Calculated properties

1. Mg at the Σ3 (111)[1-10] symmetric tilt grain boundary (coherent twin) in fcc Cu, substituting for Cu, 6.02 solute atoms per nm²: r2SCAN (remark: the solute's site lies off the boundary plane) minimum Mg–Cu separation 2.53 Å, Bader charge on the magnesium solute 1.58 e, grain boundary expansion relative to the clean boundary, measured along the boundary normal 0.15 Å